{"formula": "amorphous In-Ga-O with In:Ga = 1:2", "case": "In atom (bonded to 7 O; 3.72 Å from the defect) at interstitial H (charge +1; as a hydroxyl; nearest metals In at 2.5 Å, In at 2.5 Å, In at 2.7 Å, Ga at 2.7 Å and Ga at 2.7 Å)", "xc": "r²SCAN", "remark": "such values missed their lab check, which had only other elements; a learned potential made the glass", "quadrupole coupling constant C_Q of ¹¹⁵In [MHz]": -116, "electric-field-gradient (EFG) asymmetry η": 0.79}
{"formula": "amorphous In-Zn-O with In:Zn = 2:1", "case": "In atom (bonded to 5 O at 2.06 to 2.21 Å), defect-free, quenched sample 3", "xc": "HSE06 on r²SCAN geometries", "remark": "such values missed their lab check, which had only other elements; a learned potential made the glass; the sign means little, as η is near 1", "quadrupole coupling constant C_Q of ¹¹⁵In [MHz]": 110}
{"formula": "amorphous 4:1:1 indium-gallium-zinc oxide", "case": "In atom (bonded to 6 O; 3.85 Å from the defect) at an O vacancy (charge 0; the missing O was bonded to 4 In; nearest metals In at 1.9 Å, In at 2.2 Å, In at 2.3 Å, In at 2.7 Å and In at 3.9 Å)", "xc": "r²SCAN", "remark": "such values missed their lab check, which had only other elements; a learned potential made the glass", "quadrupole coupling constant C_Q of ¹¹⁵In [MHz]": -198, "electric-field-gradient (EFG) asymmetry η": 0.69}
{"formula": "amorphous In-Ga-Zn oxide (In:Ga:Zn = 3:1:1)", "case": "In atom (bonded to 5 O; 3.61 Å from the defect) at an O vacancy with one H 3.9 Å away (charge +1; as H on metal; the missing O was bonded to 1 In and 3 Zn; the metals nearest to the vacant site are Zn at 2.0 Å, Zn at 2.1 Å, Zn at 2.4 Å, In at 2.5 Å and In at 3.0 Å)", "xc": "HSE06 on r²SCAN geometries", "remark": "such values missed their lab check, which had only other elements; a learned potential made the glass", "quadrupole coupling constant C_Q of ¹¹⁵In [MHz]": 253}
{"formula": "amorphous In-Zn-O with In:Zn = 5:1", "case": "In atom (bonded to 5 O; 3.71 Å from the defect) at an O vacancy holding one H (charge +1; as H on metal; the missing O was bonded to 3 In and 1 Zn; nearest metals In at 2.1 Å, In at 2.2 Å, In at 2.6 Å, Zn at 3.3 Å and In at 3.4 Å)", "xc": "r²SCAN", "remark": "such values missed their lab check, which had only other elements; a learned potential made the glass; the sign means little, as η is near 1", "quadrupole coupling constant C_Q of ¹¹⁵In [MHz]": 118, "electric-field-gradient (EFG) asymmetry η": 0.91}
{"formula": "amorphous In-Ga-Zn oxide (In:Ga:Zn = 5:1:6)", "case": "In atom (bonded to 5 O; to 6 O without the defect; 3.50 Å from the defect) at interstitial H (charge -1; as a hydroxyl; nearest metals In at 2.7 Å, Zn at 2.7 Å, Ga at 2.8 Å, Zn at 2.8 Å and Zn at 3.3 Å)", "xc": "r²SCAN", "remark": "such values missed their lab check, which had only other elements; a learned potential made the glass; it may ionize in a larger cell; metals trap two of the electrons, and in HSE06 such forms are almost never as stable as charge +1", "quadrupole coupling constant C_Q of ¹¹⁵In [MHz]": -290, "electric-field-gradient (EFG) asymmetry η": 0.36}
{"formula": "amorphous In-Ga-O with In:Ga = 2:1", "case": "In atom (bonded to 6 O at 2.12 to 2.57 Å), defect-free, quenched sample 4", "xc": "r²SCAN", "remark": "such values missed their lab check, which had only other elements; a learned potential made the glass", "quadrupole coupling constant C_Q of ¹¹⁵In [MHz]": 188, "electric-field-gradient (EFG) asymmetry η": 0.79}
{"formula": "amorphous 10:1:1 indium-gallium-zinc oxide", "case": "In atom (bonded to 5 O; 3.87 Å from the defect) at interstitial H (charge -1; as H on metal; nearest metals Ga at 1.6 Å, In at 2.9 Å, In at 3.1 Å, Zn at 3.2 Å and In at 3.3 Å)", "xc": "HSE06 on r²SCAN geometries", "remark": "such values missed their lab check, which had only other elements; a learned potential made the glass; the structure isn't a minimum in HSE06; usually not the lowest form at this charge", "quadrupole coupling constant C_Q of ¹¹⁵In [MHz]": 194}
{"formula": "amorphous 2:1:2 indium-gallium-zinc oxide", "case": "In atom (bonded to 6 O; 2.64 Å from the defect) at interstitial H (charge +1; as a hydroxyl; nearest metals Zn at 2.5 Å, In at 2.6 Å, In at 2.7 Å, Zn at 2.9 Å and In at 3.1 Å)", "xc": "HSE06 on r²SCAN geometries", "remark": "such values missed their lab check, which had only other elements; a learned potential made the glass", "quadrupole coupling constant C_Q of ¹¹⁵In [MHz]": 95}
{"formula": "In2O3 with an amorphous structure", "case": "In atom (bonded to 5 O; 3.58 Å from the defect) at interstitial H (charge -1; as H on metal; nearest metals In at 1.9 Å, In at 2.8 Å, In at 2.8 Å, In at 3.1 Å and In at 3.5 Å)", "xc": "LAK on r²SCAN geometries", "remark": "such values missed their lab check, which had only other elements; a learned potential made the glass; usually not the lowest form at this charge", "quadrupole coupling constant C_Q of ¹¹⁵In [MHz]": 280}
{"formula": "amorphous In-Ga-Zn oxide (In:Ga:Zn = 3:2:1)", "case": "In atom (bonded to 5 O at 2.11 to 2.21 Å), defect-free, quenched sample 4", "xc": "r²SCAN", "remark": "such values missed their lab check, which had only other elements; a learned potential made the glass; the sign means little, as η is near 1", "quadrupole coupling constant C_Q of ¹¹⁵In [MHz]": 122, "electric-field-gradient (EFG) asymmetry η": 0.91}
{"formula": "amorphous In-Ga-O with In:Ga = 3:1", "case": "In atom (bonded to 6 O; 3.96 Å from the defect) at an O vacancy holding two H (charge +2; as one H on metal and a hydroxyl; the missing O was bonded to 3 In and 1 Ga; nearest metals In at 2.1 Å, Ga at 2.2 Å, In at 2.2 Å, In at 2.5 Å and In at 3.4 Å)", "xc": "r²SCAN", "remark": "such values missed their lab check, which had only other elements; a learned potential made the glass", "quadrupole coupling constant C_Q of ¹¹⁵In [MHz]": -249, "electric-field-gradient (EFG) asymmetry η": 0.16}